DFT results

Al-site Mo in aluminum nitride AlN (charge -1, spin 2, about C1 symmetry, nucleus: N with 3 Al at 1.82 to 1.84 Å and 1 Mo at 2.18 Å, 2.18 Å from the atom with the most spin) was studied in DD-PBE0 on HSE06 geometries, where its ¹⁴N Fermi contact hyperfine constant equals 1.32 MHz, its ¹⁴N anisotropic hyperfine constant b (A∥ = a + 2b) equals -0.41 MHz and its spin density integrated over the atom's Voronoi cell equals 0.144 electrons.
Ga-site W in gallium nitride GaN (charge +1, spin 1, about C3v symmetry, nucleus: N with 3 Ga at 1.98 Å and 1 W at 2.03 Å, 2.03 Å from the atom with the most spin) was studied in hybrid DFT (HSE06), where its ¹⁴N Fermi contact hyperfine constant equals -2.90 MHz, its ¹⁴N anisotropic hyperfine constant b (A∥ = a + 2b) equals -1.09 MHz, its ¹⁴N NQCC equals -0.22 MHz, its nuclear quadrupole coupling asymmetry η equals 0.00, its spin density integrated over the atom's Voronoi cell equals 0.087 electrons and its spin-up minus spin-down s occupation in the atom's PAW sphere equals -0.002 electrons.
Within DD-PBE0 on HSE06 geometries, a complex of B-site C and the H interstitial in cubic BN (charge -1, spin 1/2, about Cs symmetry, nucleus: N with 3 B at 1.48 to 1.49 Å, 1.96 Å from the atom with the most spin) (remark: this charge is never the stable one) is found to have a ¹⁴N Fermi contact hyperfine constant of 79.5 MHz, a ¹⁴N anisotropic hyperfine constant b (A∥ = a + 2b) of 14.6 MHz, a ¹⁴N NQCC of -1.92 MHz and a spin density integrated over the atom's Voronoi cell of 0.255 electrons.